Calculated properties

monoclinic O<sub>2</sub>Zr, point defect Se<sub>O</sub>, charge +1, spin 1/2, on the O site with 3 Zr at a mean 2.09 Å, about C1 symmetry, nucleus: O with 4 Zr at 2.14 to 2.36 Å, 2.96 Å from the atom with the most spin; r2SCAN on HSE06 geometries (remark: this charge is never the stable one; in a test radical the isotropic part was over 25% off the all-electron value); isotropic ¹⁷O hyperfine coupling a -10.1 MHz; axial ¹⁷O hyperfine coupling b (A∥ = a + 2b) -2.94 MHz
alpha-Al<sub>2</sub>O<sub>3</sub> in R-3c, point defect S<sub>O</sub>, charge +1, spin 1/2, about C2 symmetry, nucleus: O with 4 Al at 1.83 to 1.98 Å, 2.91 Å from the atom with the most spin, mean of 2 alike; hybrid DFT (HSE06) (remark: this charge is never the stable one); isotropic ¹⁷O hyperfine coupling a -2.35 MHz; axial ¹⁷O hyperfine coupling b (A∥ = a + 2b) -2.22 MHz; net spin on the atom (in its Voronoi cell) 0.012 electrons; net p spin on the atom (in its PAW sphere) 0.010 electrons
bixbyite In<sub>2</sub>O<sub>3</sub>, Si<sub>In</sub>–Zn<sub>In</sub>, charge +1, spin 1/2, on the In site with 6 O at a mean 2.19 Å and the In site with 6 O at a mean 2.19 Å, about C1 symmetry, nucleus: O with 3 In at 2.12 to 2.20 Å and 1 O at 2.23 Å, with the most spin; DD-PBE0 on HSE06 geometries (remark: a lower, rearranged state exists); isotropic ¹⁷O hyperfine coupling a -67.1 MHz; axial ¹⁷O hyperfine coupling b (A∥ = a + 2b) -89.8 MHz; quadrupole coupling eQVzz/h of ¹⁷O -7.53 MHz; net spin on the atom (in its Voronoi cell) 0.565 electrons
rock salt MgO, N<sub>O</sub>–N<sub>O</sub>, charge +3, spin 1/2, about C2v symmetry, nucleus: O with 6 Mg at 2.09 to 2.12 Å, 2.83 Å from the atom with the most spin; r2SCAN on HSE06 geometries (remark: in a test radical the isotropic part was over 25% off the all-electron value); isotropic ¹⁷O hyperfine coupling a 1.11 MHz; axial ¹⁷O hyperfine coupling b (A∥ = a + 2b) 0.07 MHz
ferroelectric orthorhombic HfO<sub>2</sub>, point defect Ti<sub>Hf</sub>, charge +1, spin 1/2, about C1 symmetry, nucleus: O with 1 Ti at 1.89 Å and 2 Hf at 2.22 to 2.52 Å, 2.29 Å from the atom with the most spin; PBEsol on HSE06 geometries (remark: a lower, rearranged state exists; the electron may be partly the host's own); isotropic ¹⁷O hyperfine coupling a -25.4 MHz; axial ¹⁷O hyperfine coupling b (A∥ = a + 2b) -52.9 MHz; quadrupole coupling eQVzz/h of ¹⁷O -4.98 MHz; net spin on the atom (in its Voronoi cell) 0.348 electrons
hafnon (HfO<sub>4</sub>Si), B<sub>Si</sub>–N<sub>O</sub>, charge +3, spin 1/2, about C1 symmetry, nucleus: O with 1 Si at 1.63 Å and 2 Hf at 2.10 to 2.39 Å, 2.81 Å from the atom with the most spin; DD-PBE0 on HSE06 geometries; isotropic ¹⁷O hyperfine coupling a -5.63 MHz; axial ¹⁷O hyperfine coupling b (A∥ = a + 2b) -2.38 MHz; quadrupole coupling eQVzz/h of ¹⁷O -3.02 MHz; net spin on the atom (in its Voronoi cell) 0.013 electrons
hexagonal La<sub>2</sub>O<sub>3</sub> in P-3m1, point defect Fe<sub>La</sub>, charge 0, spin 5/2, about C3v symmetry, nucleus: O with 1 Fe at 1.93 Å and 3 La at 2.37 Å, 1.93 Å from the atom with the most spin; hybrid DFT (HSE06); isotropic ¹⁷O hyperfine coupling a -12.1 MHz; axial ¹⁷O hyperfine coupling b (A∥ = a + 2b) -2.92 MHz; quadrupole coupling eQVzz/h of ¹⁷O -2.14 MHz; field-gradient asymmetry η 0.00; net spin on the atom (in its Voronoi cell) 0.187 electrons; net s spin on the atom (in its PAW sphere) 0.008 electrons
beta-Ga<sub>2</sub>O<sub>3</sub>, S<sub>O</sub>–V<sub>O</sub>, charge +1, spin 1/2, on the O site with 3 Ga at a mean 1.91 Å and the O site with 3 Ga at a mean 1.91 Å, about C1 symmetry, nucleus: O with 3 Ga at 1.84 to 1.95 Å, 1.85 Å from the atom with the most spin; hybrid DFT (HSE06) (remark: this charge is never the stable one); isotropic ¹⁷O hyperfine coupling a -31.0 MHz; axial ¹⁷O hyperfine coupling b (A∥ = a + 2b) -6.92 MHz; quadrupole coupling eQVzz/h of ¹⁷O 6.65 MHz; field-gradient asymmetry η 0.12; net spin on the atom (in its Voronoi cell) 0.042 electrons; net s spin on the atom (in its PAW sphere) 0.004 electrons
rutile GeO<sub>2</sub>, Ga<sub>Ge</sub>–Ga<sub>Ge</sub>, charge 0, spin 1, about Cs symmetry, nucleus: O with 3 Ge at 1.89 to 1.90 Å, 2.61 Å from the atom with the most spin, mean of 2 alike; hybrid DFT (HSE06); isotropic ¹⁷O hyperfine coupling a -2.38 MHz; axial ¹⁷O hyperfine coupling b (A∥ = a + 2b) -2.83 MHz; quadrupole coupling eQVzz/h of ¹⁷O 7.76 MHz; field-gradient asymmetry η 0.15; net spin on the atom (in its Voronoi cell) 0.029 electrons; net s spin on the atom (in its PAW sphere) 0.001 electrons
alpha-quartz SiO2 in P3221, F on O's site next to Zr on Si's site, charge 0, spin 1/2, about C1 symmetry, nucleus: O with 2 Si at 1.62 Å, 3.32 Å from the atom with the most spin; r2SCAN on HSE06 geometries (remark: this charge is never the stable one; in a test radical the isotropic part was over 25% off the all-electron value); isotropic ¹⁷O hyperfine coupling a -11.7 MHz; axial ¹⁷O hyperfine coupling b (A∥ = a + 2b) -1.21 MHz
tetragonal O<sub>4</sub>SiZr in I4<sub>1</sub>/amd, F<sub>O</sub>–V<sub>Zr</sub>, charge 0, spin 1/2, about C1 symmetry, nucleus: O with 1 Si at 1.61 Å and 2 Zr at 2.14 to 2.28 Å, 2.71 Å from the atom with the most spin; DD-PBE0 on HSE06 geometries (remark: this charge is never the stable one); isotropic ¹⁷O hyperfine coupling a -1.08 MHz; axial ¹⁷O hyperfine coupling b (A∥ = a + 2b) -4.14 MHz; net spin on the atom (in its Voronoi cell) 0.020 electrons
ordered Hf<sub>0.5</sub>Zr<sub>0.5</sub>O<sub>2</sub> in Pc, Al<sub>Zr</sub>–C<sub>O</sub>, polar orthorhombic phase, Hf and Zr in alternate (001) planes, charge 0, spin 1/2, on the O site with 1 Hf and 2 Zr at a mean 2.11 Å, about C1 symmetry, nucleus: O with 1 C at 1.48 Å, 1 Zr at 2.11 Å and 2 Hf at 2.21 to 2.84 Å, 1.48 Å from the atom with the most spin; hybrid DFT (HSE06); isotropic ¹⁷O hyperfine coupling a -5.14 MHz; axial ¹⁷O hyperfine coupling b (A∥ = a + 2b) -10.6 MHz; quadrupole coupling eQVzz/h of ¹⁷O -7.32 MHz; field-gradient asymmetry η 0.60; net spin on the atom (in its Voronoi cell) 0.062 electrons; net s spin on the atom (in its PAW sphere) 0.001 electrons
rutile TiO2 in P42/mnm, Pd on Ti's site, charge +2, spin 1, about Cs symmetry, nucleus: O with 3 Ti at 1.91 to 2.10 Å, 2.7 Å from the atom with the most spin; hybrid DFT (HSE06) (remark: a lower, rearranged state exists); isotropic ¹⁷O hyperfine coupling a -6.54 MHz; axial ¹⁷O hyperfine coupling b (A∥ = a + 2b) 3.06 MHz; quadrupole coupling eQVzz/h of ¹⁷O -1.91 MHz; field-gradient asymmetry η 0.87; net spin on the atom (in its Voronoi cell) 0.066 electrons; net s spin on the atom (in its PAW sphere) 0.002 electrons
Si2N2O in Cmc21, C on N's site next to P on Si's site, charge -1, spin 1/2, about C1 symmetry, nucleus: O with 2 Si at 1.60 to 1.62 Å, 3.87 Å from the atom with the most spin; r2SCAN on HSE06 geometries (remark: this charge is never the stable one; in a test radical the isotropic part was over 25% off the all-electron value); isotropic ¹⁷O hyperfine coupling a -8.17 MHz; axial ¹⁷O hyperfine coupling b (A∥ = a + 2b) -0.68 MHz
bixbyite O<sub>3</sub>Y<sub>2</sub>, Ca<sub>Y</sub>–Zr<sub>Y</sub>, charge +1, spin 1/2, on the Y site with 6 O at a mean 2.28 Å and the Y site with 6 O at a mean 2.28 Å, about C1 symmetry, nucleus: O with 4 Y at 2.22 to 2.37 Å, 2.98 Å from the atom with the most spin; PBEsol on HSE06 geometries; isotropic ¹⁷O hyperfine coupling a -5.11 MHz; axial ¹⁷O hyperfine coupling b (A∥ = a + 2b) -11.6 MHz; quadrupole coupling eQVzz/h of ¹⁷O 1.22 MHz; net spin on the atom (in its Voronoi cell) 0.075 electrons
wurtzite ZnO in P63mc, Tc on Zn's site, charge +3, spin 1, about C3v symmetry, nucleus: O with 1 Tc at 1.98 Å and 3 Zn at 2.09 Å, 1.98 Å from the atom with the most spin; PBEsol on HSE06 geometries; isotropic ¹⁷O hyperfine coupling a -1.46 MHz; axial ¹⁷O hyperfine coupling b (A∥ = a + 2b) 4.80 MHz; quadrupole coupling eQVzz/h of ¹⁷O -2.00 MHz; net spin on the atom (in its Voronoi cell) 0.123 electrons